First-principles data

Crystal & Space group & System & Theory & Remark & Substitution energy E_sub [eV] \\
\hline
Zr3Ag3S8 & R-3m & In_{Ag} defect (6-fold site), 1 of 6 replaced & LDA & doubtful: it includes the strain energy of another functional's geometry & -2.05 \\